crystal, case, theory, remark, share of the named motion in the band [%]
amorphous SiO₂ surface model (OH coverage = 4.1 nm⁻²), "band of the bend of OH bonded to Si (mixed with the motion of the slab's own bonds; the 3rd highest in wavenumber of 3 such; one mode per cell) at the reacting site before the step O-H* + SiMe2(NMe2)2 → O-SiMe(NMe2)2* + CH4, 1.5 nm² cell", r2SCAN+rVV10, "one small patch, and a learned potential made the glass; less sure, as it couples to atoms that were held", 69
"bare Si(100), with buckled dimers (p(2×2))", "band of the rock of CH3 bonded to Si (mixed with the antisymmetric Si-C stretch of CH3 bonded to Si; the 2nd highest in wavenumber of 3 such; one mode per cell) at the reacting site after the step SiMe3Cl → SiMe3* + Cl*, 1.2 nm² cell", r2SCAN+rVV10, the product may have lower forms, 56
bare Mo(110), "band of the up-and-down vibration of H bonded to three Mo (mixed with the in-plane vibration of H bonded to three Mo; one mode per cell) at the reacting site after the step Et* → CH2=CH2* + H* (earlier: Et is adsorbed alone), 1.1 nm² cell", r2SCAN+rVV10, the product may have lower forms, 64